Computed values

## Bi4SeS (space group P-3m1), Te substituting for Se, 1 in 6
r²SCAN results
energy of substitution: 0.3 eV

## rhombohedral MgSc2SnO6 (space group #146), Cu dopant on a Mg site (Cu_Mg), 1 in every 4 substituted
DFT-LDA results
remark: doubtful: it includes the strain energy of another functional's geometry
energy of substitution: 5.6 eV